First-principles data

orthorhombic WGe2 [#62], phosphorus dissolved at low concentration / DFT-r2SCAN (remark: it replaces Ge; with a chemical potential of 0.0 eV for the replaced atom) / solution energy relative to the elemental solute -0.42 eV
Hf2AlSi2 [Immm], dilute P solute / DFT-r2SCAN (remark: it replaces Si; with a chemical potential of 0.0 eV for the replaced atom) / solution energy relative to the elemental solute -0.13 eV
orthorhombic Ti3B4 [#71], copper dissolved at low concentration / DFT-r2SCAN (remark: it replaces B; with a chemical potential of -1.59 eV for the replaced atom) / solution energy relative to the elemental solute 1.95 eV
Co2B [I4/mcm], dilute Cu solute / DFT-r2SCAN (remark: it replaces Co; with a chemical potential of 0.0 eV for the replaced atom) / solution energy relative to the elemental solute 0.74 eV
η-Mn3N2 [I4/mmm], dilute O solute on N's site / DFT-r2SCAN (remark: with a chemical potential of -1.41 eV for the replaced atom) / solution energy relative to the elemental solute -3.35 eV
Ti4BN2 [Cmcm], dilute Ni solute / DFT-r2SCAN (remark: it replaces B; with a chemical potential of -1.49 eV for the replaced atom) / solution energy relative to the elemental solute -0.15 eV
orthorhombic NbVP [#62], tantalum dissolved at low concentration / DFT-r2SCAN (remark: it replaces Nb; with a chemical potential of -1.03 eV for the replaced atom) / solution energy relative to the elemental solute -0.80 eV
hexagonal Y3NiIr2In3 [#189], manganese dissolved at low concentration / DFT-r2SCAN (remark: it replaces In; with a chemical potential of -0.73 eV for the replaced atom) / solution energy relative to the elemental solute 0.00 eV
rhombohedral TlEuS2 [#166], scandium dissolved at low concentration / r2SCAN+rVV10 (remark: it replaces Eu; with a chemical potential of -5.21 eV for the replaced atom) / solution energy relative to the elemental solute -5.71 eV
Gd2BiO2 [I4/mmm], dilute Co solute / DFT-r2SCAN (remark: it replaces Bi; with a chemical potential of -1.4 eV for the replaced atom) / solution energy relative to the elemental solute 1.56 eV
eta2-CuAl [#12], zinc dissolved at low concentration / DFT-r2SCAN (remark: it replaces Al; with a chemical potential of -0.26 eV for the replaced atom) / solution energy relative to the elemental solute -0.16 eV
cubic La5Ru3Al2 [#199], manganese dissolved at low concentration / DFT-r2SCAN (remark: it replaces Al; with a chemical potential of -1.09 eV for the replaced atom) / solution energy relative to the elemental solute 0.09 eV
delta-NbN, gold dissolved at low concentration / DFT-r2SCAN (remark: it replaces N; with a chemical potential of -1.78 eV for the replaced atom) / solution energy relative to the elemental solute 4.31 eV
CdI2-type PdTe2, silicon dissolved at low concentration / r2SCAN+rVV10 (remark: it replaces Pd; with a chemical potential of -1.05 eV for the replaced atom) / solution energy relative to the elemental solute 0.01 eV
W5Si3-type V5Si3, dilute B_Si / DFT-r2SCAN (remark: with a chemical potential of -1.19 eV for the replaced atom) / solution energy relative to the elemental solute -0.99 eV
φ-Mn3Al10, selenium dissolved at low concentration / DFT-r2SCAN (remark: it replaces Al; with a chemical potential of -0.1 eV for the replaced atom) / solution energy relative to the elemental solute 0.71 eV
4H-Ag [#194], manganese dissolved at low concentration / DFT-r2SCAN (remark: it replaces Ag) / solution energy relative to the elemental solute 0.22 eV / solution energy at the solubility limit 0.26 eV / misfit volume ΔV -1.1 Å³ per solute atom / magnetic moment of the solute atom 4.4 μ_B
bcc Ta, antimony dissolved at low concentration / DFT-r2SCAN (remark: it replaces Ta) / solution energy relative to the elemental solute -0.46 eV / solution energy at the solubility limit 0.67 eV / misfit volume ΔV 2.4 Å³ per solute atom / strongest solute–vacancy binding energy among neighboring sites 0.45 eV
face-centered cubic Ir, strontium dissolved at low concentration / DFT-r2SCAN (remark: it replaces Ir) / solution energy relative to the elemental solute 3.12 eV / solution energy at the solubility limit 4.26 eV / misfit volume ΔV 10.2 Å³ per solute atom / strongest solute–vacancy binding energy among neighboring sites 0.70 eV
IrO2 [P42/mnm], dilute Sc solute on Ir's site / DFT-r2SCAN (remark: with a chemical potential of -0.65 eV for the replaced atom) / solution energy relative to the elemental solute -7.35 eV
α-WC, indium dissolved at low concentration / DFT-r2SCAN (remark: it replaces W; with a chemical potential of -0.35 eV for the replaced atom) / solution energy relative to the elemental solute 5.48 eV
orthorhombic ScPtZn [#63], iron dissolved at low concentration / DFT-r2SCAN (remark: it replaces Zn; with a chemical potential of -0.41 eV for the replaced atom) / solution energy relative to the elemental solute 0.65 eV
θ-TaN, tin dissolved at low concentration / DFT-r2SCAN (remark: it replaces Ta; with a chemical potential of -1.59 eV for the replaced atom) / solution energy relative to the elemental solute 3.96 eV
D019 Mn3Sn, ruthenium dissolved at low concentration / DFT-r2SCAN (remark: it replaces Mn; with a chemical potential of 0.0 eV for the replaced atom) / solution energy relative to the elemental solute -0.48 eV
tetragonal SrNi4Sn2 [#140], manganese dissolved at low concentration / DFT-r2SCAN (remark: it replaces Ni; with a chemical potential of 0.0 eV for the replaced atom) / solution energy relative to the elemental solute 0.01 eV
Y2C3 [I-43d], dilute Al solute / DFT-r2SCAN (remark: it replaces Y; with a chemical potential of -0.68 eV for the replaced atom) / solution energy relative to the elemental solute 2.06 eV
stannite-type Cu2HgSnS4, gallium dissolved at low concentration / DFT-r2SCAN (remark: it replaces Sn; with a chemical potential of -0.51 eV for the replaced atom) / solution energy relative to the elemental solute -1.32 eV
B2 TiRe, arsenic dissolved at low concentration / DFT-r2SCAN (remark: it replaces Re; with a chemical potential of -0.52 eV for the replaced atom) / solution energy relative to the elemental solute -1.48 eV
cubic YMgCu4 [#216], ruthenium dissolved at low concentration / DFT-r2SCAN (remark: it replaces Cu; with a chemical potential of -0.24 eV for the replaced atom) / solution energy relative to the elemental solute 0.01 eV
tetragonal perovskite SrRuO3 [#140], niobium dissolved at low concentration / DFT-r2SCAN (remark: it replaces Ru; with a chemical potential of -1.12 eV for the replaced atom) / solution energy relative to the elemental solute -7.68 eV
rhombohedral Sb [#166], arsenic dissolved at low concentration / r2SCAN+rVV10 (remark: it replaces Sb) / solution energy relative to the elemental solute 0.10 eV / solution energy at the solubility limit 0.13 eV / misfit volume ΔV -9.3 Å³ per solute atom
hexagonal CoRu7 [#187], manganese dissolved at low concentration / DFT-r2SCAN (remark: it replaces Co; with a chemical potential of 0.0 eV for the replaced atom) / solution energy relative to the elemental solute -0.52 eV